First-principles data

| compound | system | functional | remark | thermochemical threshold energy at 0 K [eV] |
|---|---|---|---|---|
| gas-phase DEA pathway from RuF(NH$_2$) to the fragment anion NH$_2$⁻ and its neutral counterpart RuF | - | PBE0-D3(BJ)//ωB97X-D3(BJ) | not checked against measurements | 2.83 |
| the gas-phase dissociative ionization e⁻ + BH(OiPr) → BH + OiPr⁺ (rearranged) + 2 e⁻ | - | r2SCAN-D4//ωB97X-D3(BJ) | not checked against measurements | 11.16 |
| reaction OsF$_4$(g) + e⁻ → OsF$_3$⁺(g) + F(g) + 2e⁻ | - | ωB97M-V//ωB97X-D3(BJ) | not checked against measurements; a ground state's spin is unsure | 13.94 |
| the gas-phase dissociative ionization e⁻ + ZnBrI → ZnI + Br⁺ + 2 e⁻ | - | PBE0-D3(BJ)//ωB97X-D3(BJ) | not checked against measurements | 15.50 |
| gas-phase dissociative ionization e⁻ + SiEtCl3 → SiCl3 + C2H5⁺ + 2 e⁻ | - | B2GP-PLYP-D3(BJ)//ωB97X-D3(BJ) | not checked against measurements | 11.89 |
| gas-phase ion-pair formation e⁻ + Mo(OMe) → Mo⁺ + OCH3⁻ + e⁻ | - | PBE0-D3(BJ)//ωB97X-D3(BJ) | not checked against measurements | 8.69 |
| gas-phase dissociative electron attachment e⁻ + InF3(NCMe) → InF2(NCMe) + F⁻ | NCMe: acetonitrile | B2GP-PLYP-D3(BJ)//ωB97X-D3(BJ) | not checked against measurements | 1.42 |
| reaction CHF$_3$(g) + e⁻ → CHF$_2$⁻(g) + F(g) | - | B2GP-PLYP-D3(BJ)//ωB97X-D3(BJ) | not checked against measurements | 4.72 |